{"formula": "scandium chromium oxide Sc3CrO6", "sg": "#148", "xc": "r²SCAN+U", "frequency of the highest phonon mode [cm⁻¹]": 723, "zone-center wavenumber νLO of the highest longitudinal mode [cm⁻¹]": 721, "arithmetic mean of the phonon frequencies [cm⁻¹]": 390, "TD derived from the average phonon frequency [K]": 748, "largest phonon band gap [cm⁻¹]": 12, "zero-point energy correction [meV per atom]": 72.5}
{"formula": "α-sodium tetrahydroaluminate", "xc": "r2SCAN meta-GGA", "frequency of the highest phonon mode [cm⁻¹]": 1821, "arithmetic mean of the phonon frequencies [cm⁻¹]": 750, "TD derived from the average phonon frequency [K]": 1439, "largest phonon band gap [cm⁻¹]": 731, "zero-point energy correction [meV per atom]": 139.5, "mass-specific isochoric heat capacity at 298 K [J g⁻¹ K⁻¹]": 1.43}
{"formula": "Ag3 N1 O3 Se1", "sg": "#161", "xc": "r2SCAN meta-GGA", "frequency of the highest phonon mode [cm⁻¹]": 794, "zone-center wavenumber νLO of the highest longitudinal mode [cm⁻¹]": 794, "arithmetic mean of the phonon frequencies [cm⁻¹]": 290, "TD derived from the average phonon frequency [K]": 556, "largest phonon band gap [cm⁻¹]": 216, "zero-point energy correction [meV per atom]": 53.9}
{"formula": "tetragonal dimagnesium cobalt pentahydride", "xc": "r2SCAN meta-GGA", "frequency of the highest phonon mode [cm⁻¹]": 2009, "arithmetic mean of the phonon frequencies [cm⁻¹]": 783, "TD derived from the average phonon frequency [K]": 1502, "largest phonon band gap [cm⁻¹]": 666, "zero-point energy correction [meV per atom]": 145.6, "mass-specific isochoric heat capacity at 298 K [J g⁻¹ K⁻¹]": 0.906}
{"formula": "F6 Hg3 S2 V1", "sg": "#12", "xc": "r²SCAN+U+rVV10", "frequency of the highest phonon mode [cm⁻¹]": 663, "zone-center wavenumber νLO of the highest longitudinal mode [cm⁻¹]": 663, "arithmetic mean of the phonon frequencies [cm⁻¹]": 237, "TD derived from the average phonon frequency [K]": 455, "largest phonon band gap [cm⁻¹]": 62, "zero-point energy correction [meV per atom]": 44.1}
{"formula": "Ba2 Ca1 Cu1 F14 Mn2", "sg": "#15", "xc": "r²SCAN+U", "frequency of the highest phonon mode [cm⁻¹]": 658, "zone-center wavenumber νLO of the highest longitudinal mode [cm⁻¹]": 658, "arithmetic mean of the phonon frequencies [cm⁻¹]": 257, "TD derived from the average phonon frequency [K]": 493, "largest phonon band gap [cm⁻¹]": 32, "zero-point energy correction [meV per atom]": 47.8}
{"formula": "BaCuSi2O6", "sg": "I41/acd", "xc": "r2SCAN meta-GGA", "frequency of the highest phonon mode [cm⁻¹]": 1112, "zone-center wavenumber νLO of the highest longitudinal mode [cm⁻¹]": 1112, "arithmetic mean of the phonon frequencies [cm⁻¹]": 444, "TD derived from the average phonon frequency [K]": 851, "largest phonon band gap [cm⁻¹]": 104, "zero-point energy correction [meV per atom]": 82.5}
{"formula": "CrTeS", "sg": "P3m1", "xc": "r²SCAN+rVV10", "frequency of the highest phonon mode [cm⁻¹]": 348, "arithmetic mean of the phonon frequencies [cm⁻¹]": 183, "TD derived from the average phonon frequency [K]": 351, "largest phonon band gap [cm⁻¹]": 109, "zero-point energy correction [meV per atom]": 34.0, "mass-specific isochoric heat capacity at 298 K [J g⁻¹ K⁻¹]": 0.326}
{"formula": "titanium manganese iridium germanide TiMnIrGe", "sg": "#216", "xc": "r2SCAN meta-GGA", "frequency of the highest phonon mode [cm⁻¹]": 356, "zone-center wavenumber νLO of the highest longitudinal mode [cm⁻¹]": 346, "arithmetic mean of the phonon frequencies [cm⁻¹]": 210, "TD derived from the average phonon frequency [K]": 402, "largest phonon band gap [cm⁻¹]": 21, "zero-point energy correction [meV per atom]": 39.0}
{"formula": "hexagonal yttrium manganate", "sg": "#185", "xc": "r²SCAN+U", "frequency of the highest phonon mode [cm⁻¹]": 759, "arithmetic mean of the phonon frequencies [cm⁻¹]": 347, "TD derived from the average phonon frequency [K]": 666, "largest phonon band gap [cm⁻¹]": 18, "zero-point energy correction [meV per atom]": 64.5, "mass-specific isochoric heat capacity at 298 K [J g⁻¹ K⁻¹]": 0.507}
{"formula": "mercury beryllium telluride Hg2BeTe3", "sg": "#36", "xc": "r²SCAN+rVV10", "frequency of the highest phonon mode [cm⁻¹]": 454, "zone-center wavenumber νLO of the highest longitudinal mode [cm⁻¹]": 450, "arithmetic mean of the phonon frequencies [cm⁻¹]": 146, "TD derived from the average phonon frequency [K]": 279, "largest phonon band gap [cm⁻¹]": 251, "zero-point energy correction [meV per atom]": 27.1}
{"formula": "magnesium chromium vanadium sulfide MgCr2V2S8", "sg": "#44", "xc": "r2SCAN meta-GGA", "remark": "may be too low, without LO-TO splitting", "frequency of the highest phonon mode [cm⁻¹]": 430}
{"formula": "Ca3Al2P4", "sg": "C2/c", "xc": "r2SCAN meta-GGA", "frequency of the highest phonon mode [cm⁻¹]": 456, "zone-center wavenumber νLO of the highest longitudinal mode [cm⁻¹]": 456, "arithmetic mean of the phonon frequencies [cm⁻¹]": 236, "TD derived from the average phonon frequency [K]": 453, "largest phonon band gap [cm⁻¹]": 29, "zero-point energy correction [meV per atom]": 43.9}
{"formula": "K3BAs2", "sg": "C2/c", "xc": "r²SCAN+rVV10", "frequency of the highest phonon mode [cm⁻¹]": 1029, "zone-center wavenumber νLO of the highest longitudinal mode [cm⁻¹]": 1029, "arithmetic mean of the phonon frequencies [cm⁻¹]": 183, "TD derived from the average phonon frequency [K]": 351, "largest phonon band gap [cm⁻¹]": 628, "zero-point energy correction [meV per atom]": 34.0}
{"formula": "magnesium tin fluoride Mg2SnF6", "sg": "#162", "xc": "r2SCAN meta-GGA", "frequency of the highest phonon mode [cm⁻¹]": 562, "zone-center wavenumber νLO of the highest longitudinal mode [cm⁻¹]": 562, "arithmetic mean of the phonon frequencies [cm⁻¹]": 265, "TD derived from the average phonon frequency [K]": 508, "largest phonon band gap [cm⁻¹]": 0, "zero-point energy correction [meV per atom]": 49.2}
{"formula": "(H3O)LiSO4", "sg": "Pna21", "xc": "r2SCAN meta-GGA", "frequency of the highest phonon mode [cm⁻¹]": 3019, "zone-center wavenumber νLO of the highest longitudinal mode [cm⁻¹]": 3019, "arithmetic mean of the phonon frequencies [cm⁻¹]": 837, "TD derived from the average phonon frequency [K]": 1605, "largest phonon band gap [cm⁻¹]": 844, "zero-point energy correction [meV per atom]": 155.6}